| compound | space group | method | magnetic moment [μ_B/atom] |
|---|---|---|---|
| ScNi5 | F-43m | r2SCAN | 0.38 |